Computed values

Q: What does DFT-HSE06 give for the (10-11) surface plane of vanadium iron germanide V2Fe3Ge2 (space group R3m, #160) (Ge termination above Fe, V, Fe, Ge and Fe, from the bulk band edges)?
A: The electron affinity is 3.68 eV.